Computed values

## ThOs2B2 (Fddd, #70), barium on the thorium site, 1 out of 6
r2SCAN results
average DOS within approximately ±0.4 eV of the Fermi level: 0.298 states/eV per atom

## GeSi3C3Sn (P3m1), neutral Si vacancy (site 1 of 3), 32-atom cell
PBEsol results
average DOS within approximately ±0.4 eV of the Fermi level: 0.170 states/eV per atom

## IrSn2 (Fm-3m, #225)
PBEsol results
average DOS within approximately ±0.4 eV of the Fermi level: 0.413 states/eV per atom

## MoW3 (I4/mmm, #139), ε_biaxial = +1%, strain plane (001)
PBEsol results
average DOS within approximately ±0.4 eV of the Fermi level: 0.517 states/eV per atom

## alpha-Ti, hafnium on a lattice site, doped at 1 in 36, biaxially strained by +1.6% in the (0001) plane
PBEsol results
average DOS within approximately ±0.4 eV of the Fermi level: 1.212 states/eV per atom

## CuAu-type NaBi
LDA results
average DOS within approximately ±0.4 eV of the Fermi level: 0.395 states/eV per atom

## PdSeS (P21/c)
PBEsol results
average DOS within approximately ±0.4 eV of the Fermi level: 0.246 states/eV per atom

## ZrTaN2 (P-6m2), Ti substituting for Zr, 1 in 9
PBEsol results
average DOS within approximately ±0.4 eV of the Fermi level: 0.366 states/eV per atom

## Li3Ga2 (R-3m, #166), neutral interstitial carbon atom, supercell of 35 atoms
PW91 results
average DOS within approximately ±0.4 eV of the Fermi level: 0.208 states/eV per atom

## MgAg (P4/mmm), under +1.5% of biaxial strain in the (001) plane
optB88-vdW results
average DOS within approximately ±0.4 eV of the Fermi level: 0.302 states/eV per atom

## Si7C (P-43m, #215)
PBE results
average DOS within approximately ±0.4 eV of the Fermi level: 0.077 states/eV per atom

## Cs4BaNa7 (P-3m1, #164)
MS2 results
average DOS within approximately ±0.4 eV of the Fermi level: 0.729 states/eV per atom